Computed values

With PBEsol on rescaled r2SCAN geometries, we obtain for (111) cleavage through a layer of substitutional Ca on Al sites in Al (#225) (1 Ca per 4 primitive in-plane unit cells (planar density 3.63 × 10¹⁴ cm⁻²), electrically neutral cell, fracture plane between layers initially 2.30 Å apart) (remark: not checked against measurements) a change in work of separation per Ca solute atom vs. the undoped crystal, without surface relaxation of -0.28 eV, a critical stress σ$_{c}$ for rigid cleavage, estimated at the r²SCAN peak-stress opening of 11.3 GPa and an estimated change in peak cohesive stress (σ$_{max}$ − σ$_{max}$,pure)/σ$_{max}$,pure at the r2SCAN peak-traction opening of -6.7 %.